Formula; Symmetry; Method; Longest distance from Ge to its first shell of neighbours [Å]
ordered Si₀.₅Ge₀.₅; Pmma; DFT (PBE); 2.467